Computed values

crystal; case; functional; remark; result
P63mc phase of GaN incorporating 2.7×10²¹ Sn atoms per cm³ in place of 6.25% of its Ga atoms; periodic array of neutral dopants, at the undoped r2SCAN lattice, no spin-orbit coupling; TASK on r²SCAN geometries; not checked against measurements; height of the Fermi level above the conduction band bottom in the undoped crystal with the same free-electron density and a uniform neutralising background 1.920 eV
GaN (P63mc) with O on 2.08% of the N sites (9.2×10²⁰ cm⁻³); periodic array of neutral dopants, at the undoped r2SCAN lattice, no spin-orbit coupling; TASK on r²SCAN geometries; not checked against measurements; height of the Fermi level above the conduction band bottom in the undoped crystal with the same free-electron density and a uniform neutralising background 1.161 eV
4H-SiC (P63mc) with a substitutional Sb concentration of 1.3×10²¹/cm³ (2.78% of Si lattice sites); periodic array of neutral dopants, site beside 4 C (quasi-cubic), at the undoped r2SCAN lattice, site symmetry 3m, no spin-orbit coupling; LAK on r²SCAN geometries; "not checked against measurements; another form is close in energy, and other methods may prefer it"; "Fermi level position above the conduction band edge of the undoped host in the rigid-band approximation (RBA) at the same electron count 0.370 eV; rigid-band density of states at the Fermi level of the undoped host at the same electron concentration 7.9e+21 per eV per cm³"
P63mc phase of ZnO incorporating 1.2×10²¹ La atoms per cm³ in place of 2.78% of its Zn atoms; periodic array of neutral dopants, at the undoped r2SCAN lattice, no spin-orbit coupling; TASK on r²SCAN geometries; not checked against measurements; height of the Fermi level above the conduction band bottom in the undoped crystal with the same free-electron density and a uniform neutralising background 1.150 eV